Simulation summary

hexagonal CaZnSn (#186)
functional: r2SCAN
magnetic moment: 0.00 μB/atom

trigonal Bi2Ge2Se5 (#164)
functional: r2SCAN+rVV10
average volume per atom: 25.9 Å³ per atom

tetragonal Ag2CdO4 (#141)
functional: HSE06
largest eigenvalue of the κ_l tensor at 300 K (HSE06 + BTE): 22.63 W/(m·K)
increase in lattice thermal conductivity on isotopic purification at 300 K (HSE06): 1.68 %

orthorhombic AgGaTe2 (#72)
functional: r2SCAN+rVV10
formation enthalpy: -0.26 eV per atom
expt.: AgGaTe2 (I-42d): formation enthalpy -119.6 kJ/mol (298 K, EMF)